Simulation summary

Cs2HgI4 [I4/mmm] | r2SCAN meta-GGA | total magnetic moment per atom: 0.0 Bohr magnetons per atom
NaBaTl₇ [No. 187] | r2SCAN meta-GGA | total magnetic moment per atom: 0.0 Bohr magnetons per atom
K₃Be₂(N₃)N₂ [No. 41] | r2SCAN meta-GGA | total magnetic moment per atom: 0.0 Bohr magnetons per atom
Bi₂Po₂S [No. 166] | r2SCAN+rVV10 | total magnetic moment per atom: 0.0 Bohr magnetons per atom